First-principles data

crystal	symmetry	case	method	remark	average ¹⁹F absolute shielding σ_iso [ppm]
cubic YOF	F4̄3m	element: F	DFT (PBEsol)	with PBEsol standing in	177